| compound | symmetry | method | result |
|---|---|---|---|
| CaIrIn₂ | #62 | r²SCAN | dNN(Ir–In) 2.72 angstrom; dNN(Ca–Ir) 2.95 angstrom |
| RbSi2BO6 | P212121 | r²SCAN | dNN(B–O) 1.47 angstrom; dNN(Si–O) 1.59 angstrom; dNN(Rb–O) 2.80 angstrom |
| La₂Pd₅Sn₂ | #123 | r²SCAN | dNN(Pd–Sn) 2.61 angstrom; dNN(La–Pd) 2.96 angstrom; NN Pd–Pd separation 2.96 angstrom |
| U₂Al₃C₄ | #194 | r²SCAN | dNN(Al–C) 1.97 angstrom; dNN(U–C) 2.48 angstrom |
| ZnMnGe₂O₆ | #14 | r²SCAN+U | dNN(Ge–O) 1.73 angstrom; dNN(Zn–O) 1.93 angstrom; dNN(Mn–O) 2.13 angstrom |
| NaTaTeO₆ | #163 | r²SCAN | dNN(Te–O) 1.93 angstrom; dNN(Ta–O) 2.00 angstrom; dNN(Na–O) 2.48 angstrom |
| PbIn2UCl8 | P2/m | r²SCAN+rVV10 | dNN(U–Cl) 2.57 angstrom; dNN(Pb–Cl) 2.85 angstrom; dNN(In–Cl) 2.92 angstrom |
| ordered Ag₂In₂.₅Ga₀.₅ | #12 | r²SCAN | dNN(Ag–Ga) 2.76 angstrom; dNN(Ag–In) 2.88 angstrom |
| Ca₂NiCu₃Sb₄ | #115 | r²SCAN | dNN(Cu–Sb) 2.52 angstrom; dNN(Ni–Sb) 2.60 angstrom; dNN(Ca–Ni) 3.29 angstrom |
| LaMg₃Bi₃ | #148 | r²SCAN+rVV10 | dNN(Mg–Bi) 2.91 angstrom; dNN(La–Bi) 3.31 angstrom |
| Sc4Pb2N | I4/mmm | r²SCAN | dNN(Sc–N) 2.20 angstrom; dNN(Sc–Pb) 3.04 angstrom |
| Sc₂HfZn₆ | #191 | r²SCAN | NN Zn–Zn separation 2.48 angstrom; dNN(Hf–Zn) 2.94 angstrom; dNN(Sc–Zn) 2.94 angstrom |
| Ce₂OsPt₃Si₄ | #115 | r²SCAN | dNN(Pt–Si) 2.43 angstrom; dNN(Os–Si) 2.46 angstrom; dNN(Ce–Pt) 3.20 angstrom |
| Ba2PmAg5S6 | C2/m | r²SCAN | dNN(Ag–S) 2.40 angstrom; dNN(Pm–S) 2.85 angstrom; dNN(Ba–S) 3.17 angstrom |
| U₂Ni₃CuSi₄ | #115 | r²SCAN | dNN(Ni–Si) 2.28 angstrom; dNN(Cu–Si) 2.37 angstrom; dNN(U–Si) 3.05 angstrom |
| (CH₃NH₃)₂NaRuBr₆ | #12 | r²SCAN+rVV10 | dNN(N–H) 1.02 angstrom; dNN(C–H) 1.09 angstrom; dNN(Ru–Br) 2.52 angstrom; dNN(Na–Br) 2.92 angstrom |